Calculated properties

Compound; Space group; Theory; Result
CoIrZnGe; F-43m; HSE06; calculated bandgap 0.00 eV
Pt3La2Ge; Pmm2; r2SCAN; "bare plasma frequency ω_pl 3.33 eV; Fermi-surface rms average of v_F 4.43 ×10⁵ m/s; ρ·λ 20.3 ×10⁻¹⁶ Ω m²; plasma frequency along the direction where it is lowest 3.07 eV; largest principal plasma frequency 3.67 eV; product of resistivity and electron mean free path along the most favourable axis 16.9 ×10⁻¹⁶ Ω m²"
Pd2Sc2Ge; C2/c; r2SCAN; elastic modulus c46 5.3 GPa
Li2PaTiSe4; P2/m; r2SCAN; D(E_F) with spin-orbit interaction 0.04 per eV per atom
spodiosite-type Ca2AsO4Cl; -; r2SCAN; "electric field gradient (EFG) V_zz at arsenic nuclei 3.32 ×10²¹ V/m²; η_Q(As) 0.11; magnitude of C_Q(As) 25.0 MHz; highest nuclear quadrupole resonance frequency of arsenic 12.5 MHz; electric field gradient (EFG) V_zz at chlorine nuclei -4.63 ×10²¹ V/m²; η_Q(Cl) 0.24"
Zr8In; I4/mmm; r2SCAN; product of resistivity and electron mean free path along the least favourable axis 19.9 ×10⁻¹⁶ Ω m²
UBeKS4; P2_1/m; r2SCAN; "m_e* along a 0.77 m0; electron m* (∥ b) 12 m0"
Zn4Au3MgCa2; P-4m2; r2SCAN; "first-neighbor distance r(Au–Zn) 2.54 Å; first-neighbor distance r(Mg–Zn) 2.69 Å; first-neighbor distance r(Ca–Au) 3.14 Å"
Hf4In2CN; P-3m1; r2SCAN; "bare plasma frequency ω_pl 3.52 eV; Fermi-surface rms average of v_F 4.41 ×10⁵ m/s; ρ·λ 19.8 ×10⁻¹⁶ Ω m²; plasma frequency along the direction where it is lowest 2.64 eV; largest principal plasma frequency 3.89 eV; product of resistivity and electron mean free path along the most favourable axis 16.8 ×10⁻¹⁶ Ω m²"
YScAs2O8; I-4m2; r2SCAN; volume per atom 12.3 Å^3/atom
RbGa2Br8; C2/m; r2SCAN+rVV10; volume per atom 33.9 Å^3/atom
UTlRbCl6; P-31c; r2SCAN+U; total magnetic moment per atom 0.22 μB per atom